Simulation summary

| formula | symmetry | system | theory | d_NN(Si–Se) at q = +2 [Å] | d_NN(Si–Zn) at q = 0 [Å] | d_NN(Si–Se) at q = -1 [Å] |
|---|---|---|---|---|---|---|
| MgZn7Se8 | F-43m | interstitial Si, an ordered alloy | r2SCAN | 2.59 | 2.24 | 2.27 |